Simulation summary

Crystal & Space group & Theory & Result \\
\hline
C8H10BrN3O2 & Cc & r2SCAN+rVV10 & density-of-states mass of conduction electrons 5.7 m_e; electron effective density of states (Nc) at room temperature 3.4e+20 per cm³; splitting between the lowest and second-lowest conduction bands 0.00 eV; hole eff. mass 7.9 m_e; valence band DOS mass 5.6 m_e; N$_V$ (300 K) 3.3e+20 per cm³ \\
USr$_2$Rb$_2$O$_6$ & C2/m & r2SCAN & density-of-states mass of conduction electrons 41 m_e; electron effective density of states (Nc) at room temperature 6.5e+21 per cm³; splitting between the lowest and second-lowest conduction bands 0.72 eV; hole eff. mass 6.4 m_e; valence band DOS mass 8.8 m_e; N$_V$ (300 K) 6.5e+20 per cm³ \\
TiNbO4 & Cm & r2SCAN+U & density-of-states mass of conduction electrons 3.8 m_e; electron effective density of states (Nc) at room temperature 1.8e+20 per cm³; energy separation to the next conduction band of the same spin 0.12 eV; hole eff. mass 2.0 m_e; valence band DOS mass 3.6 m_e; N$_V$ (300 K) 1.7e+20 per cm³ \\
WBe$_4$O$_7$ & F$\bar{4}$3m & r2SCAN & density-of-states mass of conduction electrons 5.1 m_e; electron effective density of states (Nc) at room temperature 2.9e+20 per cm³; splitting between the lowest and second-lowest conduction bands 0.00 eV; hole eff. mass 2.8 m_e; valence band DOS mass 6.5 m_e; N$_V$ (300 K) 4.1e+20 per cm³ \\
ordered NaIn$_{0.5}$Ga$_{0.5}$Br$_2$ & P2/m & r2SCAN+rVV10 & density-of-states mass of conduction electrons 0.65 m_e; electron effective density of states (Nc) at room temperature 1.3e+19 per cm³; splitting between the lowest and second-lowest conduction bands 0.08 eV; hole eff. mass 1.1 m_e; valence band DOS mass 2.2 m_e; N$_V$ (300 K) 8e+19 per cm³ \\
SnAg$_2$Se$_2$S & Cmc2$_1$ & r2SCAN+rVV10 & density-of-states mass of conduction electrons 0.075 m_e; electron effective density of states (Nc) at room temperature 5.2e+17 per cm³; splitting between the lowest and second-lowest conduction bands 1.12 eV; hole eff. mass 1.4 m_e; valence band DOS mass 2.1 m_e; N$_V$ (300 K) 7.4e+19 per cm³ \\
Na3Th2NpN6 & C2/m & r2SCAN & density-of-states mass of conduction electrons 19 m_e; electron effective density of states (Nc) at room temperature 2.1e+21 per cm³; splitting between the lowest and second-lowest conduction bands 0.36 eV; hole eff. mass 1.4 m_e; valence band DOS mass 2.8 m_e; N$_V$ (300 K) 1.1e+20 per cm³ \\
CoBa$_2$N$_2$ & C2/m & r2SCAN & density-of-states mass of conduction electrons 2.0 m_e; electron effective density of states (Nc) at room temperature 7.3e+19 per cm³; energy separation to the next conduction band of the same spin 0.33 eV; hole eff. mass 2.1 m_e; valence band DOS mass 3.3 m_e; N$_V$ (300 K) 1.5e+20 per cm³ \\